## Cu₂AuSbS₄ (I4̄2m)
HSE06 with spin–orbit coupling results
thermoelectric power of the undoped crystal at 300 K with density-of-states scattering: -532 μV K⁻¹
thermoelectric power of the undoped crystal at 600 K with density-of-states scattering: -255 μV K⁻¹
thermoelectric power of the undoped crystal at 900 K with density-of-states scattering: -168 μV K⁻¹

## Rb₂Y₂USe₆ (C2/m)
r²SCAN+rVV10 results
net magnetic moment μ: 0.18 μ_B/atom